[ωB97M-V//ωB97X-D3(BJ)] gaseous NbI3⁻, anion of: niobium triiodide: ground-state multiplicity = 4
[optB88-vdW//rev-vdW-DF2] bond scission in MoCl5* giving MoCl4* + Cl* on Si-terminated tetragonal MoSi2(112) after adsorption of an additional 16.9 Si atoms nm⁻², 1.24 nm² cell (remark: the same calculation in rev-vdW-DF2 missed its lab check on clean surfaces' barriers; the surface itself rearranges; the layer rearranges into a lower form than its reference; the layer has a lower arrangement that the search missed; counts from the reactant's rearranged layer; the top may be too high, as its layer is in a higher form than the reactant's): transition-state energy relative to the adsorbed reactant = 0.50 eV
[r2SCAN+rVV10] wurtzite CdSe in P63mc, Sb on Cd's site: unpaired electron number in the q = +2 state = 1, unpaired electron number in the q = +1 state = 0.0, Sb site-projected magnetic moment inside the PAW augmentation sphere, defect charge +2 = 0.09 Bohr magnetons
[transition-state theory on RPBE] single iridium adatom at an A-type step, with its square microfacet, on Co(0001) (remark: the same calculation in r2SCAN+rVV10 missed its lab check on barriers): terrace hopping rate per path at 25 °C = 1.5e+10 s⁻¹, terrace hopping rate per path at 100 °C = 3.8e+10 s⁻¹
[r2SCAN+rVV10] HfCl4 on W(110) bearing a (2×1) half layer of O at threefold sites, coverage 0.88 per nm², intact (remark: partly dissociated, with a bond stretched by over 18%; at best metastable, as a reacted form is lower in r2SCAN+rVV10): surface preparation energy (distortion to the adsorption geometry) = 0.58 eV, ΔE_def of the adsorbate = 2.64 eV, E_int between the deformed adsorbate and surface = -5.39 eV, nonlocal dispersion contribution to the adsorption energy = -0.78 eV, ZPE change on adsorption = 0.02 eV, ω_max of the adsorbate (harmonic) = 379 1/cm
[ωB97X-D3(BJ)] gaseous W(OSi(OSiH3)3)F5: dipole moment = 3.04 D
[r2SCAN+rVV10] amorphous Al2O3 with 7.2 OH/nm², reaction O-[C4H12NSi]* + Mo(NMe2)4 → O-Mo(NMe2)3* + [C4H12NSi]NMe2 (Mo(NMe2)4 = tetrakis(dimethylamido)molybdenum) at a full inhibitor layer of bis(dimethylamino)dimethylsilane (bound by SiMe2(NMe2)2 + H* → SiC4H12N* + C2H7N; 1.8 per nm²), 1.11 nm² cell (remark: not checked against measurements; one patch of a glass that a learned potential made; the slab has a lower form): ΔE, separated reactants → separated products = 0.91 eV
[r2SCAN+rVV10] lone Al atom on a substrate-free pristine 1H-MoTe2 single layer, where it lands (remark: this method missed its lab check): normal distance to the central plane of the 2D layer = 3.65 Å